First-principles data

[HSE06] CaNi₂P₄ (Fddd, #70), (010) surface plane, 4.6 Å film (remark: doubtful: it includes the strain energy of another functional's geometry): γ_surf = 0.93 J/m^2
[PBEsol] B8 barium monoxide, Ca-on-Ba substitution, 1 in 18: substitution energy E_sub = -0.12 eV